Computed values

Cu2O(100) with 5.6 bridging OH per nm² (a model of copper's native oxide), reaction Ti(NMe2)4 → Ti(NMe2)3* + NMe2* (with further changes of bonds; Ti(NMe2)4 = tetrakis(dimethylamido)titanium), 1.43 nm² cell, gas at 10 Pa; transition-state theory on optB88-vdW//r²SCAN+rVV10 (remark: r2SCAN+rVV10 missed its lab check on sticking probabilities; other bonds change too; the product can fall back, so it assumes a further step that takes 1 s; with estimated vibrations); log10 of the net rate per site in s⁻¹ at 150 °C, ignoring competing reactions: -0.1; log10 of the net rate per site in s⁻¹ at 250 °C, ignoring competing reactions: -0.9; log10 of the net rate per site in s⁻¹ at 350 °C, ignoring competing reactions: -1.5; log10 of the net rate per site in s⁻¹ at 450 °C, ignoring competing reactions: -3.1
titanium disilicide [Fddd, no. 70], phosphorus hopping between interstitial positions, at rest P takes a site of Si and pushes that atom out, with a the shortest axis and c the longest, in the fastest direction, along [100], under 1 bar of P2, as if the solution stayed dilute and no compound formed; r²SCAN+rVV10 + harmonic transition-state theory on rescaled r²SCAN geometries and vibrations (remark: not checked against measurements; a lower, broken-up form of the interstitial isn't counted; one saddle of the network is mostly a move of host atoms, with an assumed prefactor; an unconverged hop may be higher); log10 permeability in atoms/(m·s) at 100 °C: -1.0; log10 permeability in atoms/(m·s) at 400 °C: 6.9; log10 permeability in atoms/(m·s) at 800 °C: 10.6
beta-Pd2As, r2SCAN structure; r²SCAN + SOC; ballistic-limit conductance per cross-sectional area, current crossing the (0001) plane: 0.473 ×10¹⁵ S/m²; ballistic-limit conductance per cross-sectional area, current crossing the (10-10) plane: 0.514 ×10¹⁵ S/m²; ballistic-limit conductance per cross-sectional area, current crossing the (11-20) plane: 0.517 ×10¹⁵ S/m²; ballistic-limit conductance per cross-sectional area, current crossing the (10-11) plane: 0.483 ×10¹⁵ S/m²
CH2NH2(ads) → CHNH2(ads) + H(ads) on Al-terminated RuAl(100); harmonic transition-state theory on rev-vdW-DF2 (remark: this method missed its lab check on barriers); 200 °C forward rate constant, log10(k/s⁻¹): -2.6; 300 °C forward rate constant, log10(k/s⁻¹): 0.3; 400 °C forward rate constant, log10(k/s⁻¹): 2.3; log10 of the backward rate constant in site⁻¹ s⁻¹ at 300 °C and unit coverages: 9.0
aqueous reaction of [PH(O)2-F]⁻ with OH⁻ that breaks the P–F bond, 3 further explicit waters, etchant at 1 mol/L, direct path with no adduct; r²SCAN-D4/SMD//B3LYP-D4 (remark: this method missed its lab check; the change with temperature is unreliable; continuum solvation is poor at so high a charge); log10 of the reaction rate per bond in 1/s from the Eyring equation at 80 °C with 1 M etchant: -0.3
rhodium monosilicide [Pnma, no. 62], chlorine interstitial (Cl_i); r²SCAN + defect scattering theory (remark: not checked against measurements; only the initial slope, as a whole at.% may add far less; a host atom left its site as it relaxed; may depend on the cell's size); Δρ_0,avg/c in the dilute limit: 298 μΩ cm per at.%; a-axis residual resistivity per atomic percent in the dilute limit: 637 μΩ cm per at.%; dρ_0,b/dc (c → 0): 79.5 μΩ cm per at.%; specific residual resistivity along the c axis (dilute limit): 177 μΩ cm per at.%
reaction Si2H6* + I* → SiH3SiH2* + HI* on Si-terminated NbSi2(10-12); RPBE//rev-vdW-DF2 (remark: not checked against measurements); ΔE_rxn (species adsorbed separately): 0.84 eV
uncovered W(110) vs. NH2/NH-terminated amorphous Si3N4 (4.3 and 4.3 per nm² respectively), initial uptake of triethylaluminium after the inhibitor (dimethylamino)trimethylsilane (100 Pa; a layer with a one-molecule gap in each cell wherever it stays), precursor at 10 Pa; transition-state theory on rev-vdW-DF2//r²SCAN+rVV10 (no better than guessing on published processes) (remark: this method missed its lab check on sticking probabilities; first steps on ideal surfaces, not a film's selectivity; one patch of a glass that a learned potential made; the limits are for a further step that takes 1 s or no time; the slab has a lower form; this approach missed its lab check on selectivity; uptake on W(110) may be too high); lower limit of log10 r_uptake(W(110)) − log10 r_uptake(Si3N4) at 350 °C: 0.1; upper end of the range of log10(rate on W(110) / rate on Si3N4) for uptake at 350 °C: 1.8
CH3C(CH2)NH2 adsorbed on Al-terminated θ-CuAl2(001); RPBE//rev-vdW-DF2 (remark: the same calculation in rev-vdW-DF2 missed its lab check on binding energies); Gibbs adsorption energy within the harmonic approximation at 200 °C and 10 Pa: 0.52 eV; Gibbs adsorption energy within the harmonic approximation at 300 °C and 10 Pa: 0.82 eV; Gibbs adsorption energy within the harmonic approximation at 400 °C and 10 Pa: 1.12 eV
gas-phase reaction Ru(cymene)(chd) → Ru(cymene) + chd, chd: 1,3-cyclohexadiene, cymene: p-cymene; a collision-limit estimate on ωB97M(2)//PBE0-D3(BJ) with Lindemann falloff (remark: not checked against measurements; far from the other functionals; the products need a change of spin); lg(k_upper / s⁻¹) at 300 °C, 100 Pa of N2: -15.9
free pair of neutral scandium and rhenium atoms, lowest electronic state found, classical scattering by the repulsive part of the potential, by centre-of-mass energy; scalar-relativistic r²SCAN (remark: not checked against measurements); transport cross-section σ_tr at E = 100 eV: 3.97 Å²; transport cross-section σ_tr at E = 300 eV: 2.60 Å²; transport cross-section σ_tr at E = 1000 eV: 1.48 Å²; transport cross-section σ_tr at E = 3000 eV: 0.789 Å²
intermediate of the gas-phase ligand exchange Ni(tmeda)Cl2 + AlH3 → NiH(tmeda)Cl + AlH2Cl, triplet, with both the old and the new bonds; tmeda: tetramethylethylenediamine; ωB97X-D3(BJ); ΔS(298 K, 1 bar) relative to separated reactants: -157.3 J/(mol K); additional inter-reactant Ni–Al bond distance: 2.77 Å; MBO(Ni–Al) for the additional bond between reactants 1 and 2: 0.22; sum of Hirshfeld charges on the atoms of the first reactant: 0.19 e; spin density summed over the first reactant's atoms: 1.93
amorphous SiO2 surface at a coverage of 4.1 OH per nm², C atom (in a molecule with no bond to the surface; bonded to 3 H and C; one of 2 alike) of intact adsorbed acetylacetone (enol), coverage 0.69 per nm²; PBEsol ΔSCF on r²SCAN+rVV10 geometries (remark: not checked against measurements; one small patch, and a learned potential made the glass; the surface is metastable, as it has a lower form); C 1s XPS chemical shift vs. C bonded to 3 H and one C (1.50 Å bond to its heavy neighbor) in gaseous acetylacetone: -0.32 eV
H2 on a fluorinated rutile TiO2(110) slab with 5.2 terminal and 5.2 bridging F per square nanometre, coverage 0.87 per nm², intact; ωB97M-V//r²SCAN+rVV10 (remark: not checked against measurements; depends on the slab's thickness; the surface is metastable, as it has a lower form); binding energy to the surface (negative if bound): -0.07 eV
loss of one O atom from adsorbed MoO2 to the surface, forming MoO* and O*, on Si-terminated MoSi2(112) in the tetragonal phase; harmonic transition-state theory on r²SCAN+rVV10//rev-vdW-DF2 (remark: the same calculation in rev-vdW-DF2 missed its lab check on barriers; a much lower path may exist); 200 °C forward rate constant, log10(k/s⁻¹): -1.7; 300 °C forward rate constant, log10(k/s⁻¹): 0.8; 400 °C forward rate constant, log10(k/s⁻¹): 2.6; log10 of the backward rate constant in site⁻¹ s⁻¹ at 300 °C and unit coverages: 4.8
bare ruthenium(0001), benzaldehyde adsorbed, 1.01 nm² cell, gas at 10 Pa; transition-state theory on rev-vdW-DF2//r²SCAN+rVV10 (remark: this method missed its lab check on desorption); log10 of the equilibrium fractional coverage by the intact molecule at 250 °C, ignoring reactions: 0.0
copper [Fm-3m, no. 225], Nb on Cu's site at the extrinsic stacking fault on (111); r²SCAN; Bader charge of Nb at the site nearest the fault plane: 1.11 e; d_NN(Nb), site closest to fault plane: 2.586 Å; Bader charge of Nb far from the fault: 1.10 e; distance between Nb and its closest neighboring atom, far from the fault: 2.586 Å; ΔV_rel at a site remote from the fault plane: 8.2 Å³
gas-phase ion-pair formation e⁻ + RhCp(N2) → Rh(N2)⁺ + Cp⁻ + e⁻; PBE0-D3(BJ)//ωB97X-D3(BJ) (remark: not checked against measurements; a ground state's spin is unsure); 0 K thermochemical threshold energy: 8.75 eV
alpha-germanium(II) telluride [R3m, no. 160], lanthanum replacing germanium (LaGe); HSE06 + a hydrogenic model with r²SCAN's band mass (remark: spin-orbit coupling matters here, and is left out; less sure for a partly filled d or f shell; this method missed its lab check); donor level (0/+1) above E_v: 0.73 eV; donor level (0/+1) below E_c: 0.00 eV
bare tungsten(110), reaction Mo(CO)6 → Mo(CO)5* + CO* at a full inhibitor layer of acetylacetone (enol) (bound by Hacac → C5H7O2* + ½ H2; 2.7 per nm²), 1.48 nm² cell, gas at 10 Pa; transition-state theory on optB88-vdW//r²SCAN+rVV10 (remark: not checked against measurements; from a constrained structure, not a true saddle; other bonds change too; the inhibitors move aside, over an unknown barrier; the product can fall back, so it assumes a further step that takes 1 s; the top may be a constrained point on the way into the layer; with estimated vibrations); log10 of the net rate per site in s⁻¹ at 150 °C, ignoring competing reactions: -25.8; log10 of the net rate per site in s⁻¹ at 250 °C, ignoring competing reactions: -21.3; log10 of the net rate per site in s⁻¹ at 350 °C, ignoring competing reactions: -19.4
magnesium monoxide [Fm-3m, no. 225], zinc interstitial (Zn_i), charge +2, no free-carrier scattering, 1e20 defects/cm³; r²SCAN + T-matrix and Boltzmann transport (remark: this method missed its lab check on dopants that give free carriers; the defect's scattering is probably a little low); phonon thermal conductivity at 200 K: 41.7 W/m·K; phonon thermal conductivity at 400 K: 25.4 W/m·K; phonon thermal conductivity at 600 K: 17.9 W/m·K
t-Hf0.5Zr0.5O2:Gd (P42/nmc) with 6.25% Gd on the cation sublattice and 1.56% charge-compensating V_O on the O sublattice, clamped to the polar phase's (001) plane at 0% biaxial strain, in its own lowest orientation, one quasi-random Hf15Zr15Gd2O63 cell; r²SCAN (remark: not checked against measurements); shortest axis of the pseudocubic unit cell: 5.070 Å; pseudocubic lattice parameter b_pc, with a_pc ≤ b_pc ≤ c_pc: 5.118 Å; longest cell edge in the pseudocubic setting: 5.284 Å
AlMe3 adsorbed on hydroxylated rutile SnO2(110), with 4.7 terminal OH and 4.7 bridging OH per nm², coverage 0.78 per nm², intact; r²SCAN+rVV10 (remark: at best metastable, as a reacted form is lower in r2SCAN+rVV10); surface deformation energy: 0.48 eV; E_def(adsorbate): 0.42 eV; adsorbate-surface interaction energy E_int at the adsorbed geometry: -2.21 eV; non-local van der Waals contribution to the adsorption energy: -0.33 eV
wurtzite gallium mononitride [P63mc, no. 186], nitrogen–hydrogen complex (N_i–H_i), charge +1, C1 symmetry, local vibrational mode: the 3rd highest of 7, mainly a stretch of N-N; PBEsol at r²SCAN's lattice; harmonic vibrational frequency: 1267 cm⁻¹
gas-phase protolysis SiH3N(CH3)2 + HCOOH → SiH2(N(CH3)2)(OCHO) + H2; transition-state theory with Eckart tunneling on ωB97M-V//ωB97X-D3(BJ) (remark: this method missed its lab check on rates); log10 of the high-pressure-limit rate constant (cm³ molecule⁻¹ s⁻¹) at 100 °C: -27.2; log10 of the high-pressure-limit rate constant (cm³ molecule⁻¹ s⁻¹) at 200 °C: -24.7; log10 of the high-pressure-limit rate constant (cm³ molecule⁻¹ s⁻¹) at 300 °C: -23.0; log10 of the high-pressure-limit rate constant (cm³ molecule⁻¹ s⁻¹) at 400 °C: -21.8
gas-phase reaction GaF3 + H2S → GaF2(SH) + HF; transition-state theory on ωB97M(2)//PBE0-D3(BJ) (remark: not checked against measurements; the saddle lies below the separated products; the reactants first form a complex; the barrier from the reactants' complex may be much higher); log10(k_obs/s⁻¹) under pseudo-first-order conditions, 100 Pa co-reactant, 200 °C: 5.5; log10(k_obs/s⁻¹) under pseudo-first-order conditions, 100 Pa co-reactant, 300 °C: 5.1; log10(k_obs/s⁻¹) under pseudo-first-order conditions, 100 Pa co-reactant, 400 °C: 4.8
beta-Si3N4 [P63/m], B on Si's site next to interstitial H, net spin 1 μB at charge -1 and 0 μB at charge -2, in a metastable form at charge -2; r²SCAN (remark: one charge is never the lowest (negative U); it has rearranged away from the named sites; the pair isn't bound at some charges; such energies were too low in their lab check); vertical photoluminescence energy for electron capture at charge -1: 0.66 eV; optical ionization energy (vertical) for electron detrapping from charge -2: 4.25 eV; E_em for hole capture at q = -2 (vertical, if radiative): 0.74 eV; vertical optical ionization energy, hole to the valence band, initial charge state -1: 4.33 eV
gas-phase dissociative ionization e⁻ + Si(vinyl)3 → Si(vinyl)2⁺ + C2H3 + 2 e⁻; B2GP-PLYP-D3(BJ)//ωB97X-D3(BJ) (remark: not checked against measurements); 0 K thermochemical threshold energy: 10.53 eV
Na atom inserted into amorphous AlN, charge +1, mean over cells; r²SCAN+rVV10 on r²SCAN geometries (remark: not checked against measurements; a learned potential made the glass; a lower path may be missing); migration barrier over 10 Å from the lowest-energy site: 3.22 eV
extra H atom at an interstitial site near the amorphous Hf0.5Zr0.5O2/amorphous SiO2 interface, 0.1 Å into the amorphous Hf0.5Zr0.5O2 from interface 1, bonded to 1 O at charge +1, bonded to 1 Hf at charge -1; HISS (remark: one site in one model; includes a wider rearrangement of the stack; not converged with the cell's size; its depth differs with its charge; the same calculation in HSE06 missed its lab check); effective correlation energy U for defect charge q = 0: -3.70 eV
Cu_i in a-C:H with 36 at.% H, charge +1, Fermi level at mid-gap, mean over cells' lowest sites; DD-PBE0 on r²SCAN geometries (remark: not checked against measurements; the glass is a bond-switching model; the glass settled further in some cells); E_sol vs. isolated Cu atom: -1.02 eV
Al-rich (1 1 1) antiphase boundary with displacement vector 1/2[1 -1 1] in CsCl-type OsAl; r²SCAN + Landauer transport (remark: this method missed its lab check on pure metals' clean boundaries); resistance–area product (RA): 1.37 fΩ m²; average reflection probability R: 65.4 %; G/A (Landauer): 0.4782 ×10¹⁵ S/m²